Calculations on the aqueous conversion of [MoO2(H2PO4)2(OH)(H2O)]⁻ (distorted octahedral, singlet, ligand bound by 2 phosphoryl O, protonated at phosphoryl O ×4) to [MoO2(HPO4)(H2PO4)(H2O)]⁻ (octahedral, singlet, ligand bound by 3 phosphoryl O, protonated at phosphoryl O ×3) (balanced by liquid water; ligand, in any protonation state: phosphate) with LC-ωPBE-D3(BJ)/SMD//B3LYP-D4 with no outer waters (remark: not checked against measurements) yield a standard Gibbs energy change at 25 °C of -3.4 kJ/mol.